First-principles data

monoclinic HfO$_2$ in P2$_1$/c, $\mathrm{Ag_{i}}$, charge 0, spin 1/2, about C1 symmetry, nucleus: O with 3 Hf at 2.15 to 2.16 Å and 1 Ag at 2.18 Å, 2.18 Å from the atom with the most spin by HSE (remark: this charge is never the stable one) => isotropic hyperfine parameter a for ¹⁷O -28.6 MHz, ¹⁷O dipolar hyperfine coupling T (A∥ = a$_{iso}$ + 2T) -13.2 MHz, spin-up minus spin-down electron count in the atom's Voronoi cell 0.080 electrons, s-orbital spin population in the atom's PAW sphere 0.004 electrons, spin-up minus spin-down p occupation in the atom's PAW sphere 0.063 electrons
alpha-Al$_2$O$_3$ in R$\bar{3}$c, $\mathrm{Ge_{Al}}$-$\mathrm{Ca_{Al}}$ associate, charge +1, spin 1/2, about C1 symmetry, nucleus: O with 4 Al at 1.87 to 2.18 Å and 1 O at 2.12 Å, with the most spin by r²SCAN on HSE06 geometries (remark: in a test radical the isotropic part was over 25% off the all-electron value) => isotropic hyperfine parameter a for ¹⁷O -78.7 MHz, ¹⁷O dipolar hyperfine coupling T (A∥ = a$_{iso}$ + 2T) -74.0 MHz